Computed values

compound; symmetry; case; functional; remark; residual resistivity [μΩ cm]; residual resistivity per defect concentration [μΩ cm per % of sites]
Al (aluminium); Fm-3m, No. 225; randomly placed Ir atoms on Al sites, defect-to-lattice-site ratio 2.9:100, frozen ions, orientationally averaged; LDA + Kubo-Greenwood on PBEsol geometries; -; 11.2; 3.9
NiSi (nickel monosilicide); Pnma, No. 62; randomly placed Ru atoms on Ni sites, 12.0 defects per 100 lattice sites, i.e. 24% of the Ni sublattice, static lattice, directionally averaged; PBEsol + Kubo-Greenwood; a cell changed shape, which a film might not allow; 173; 14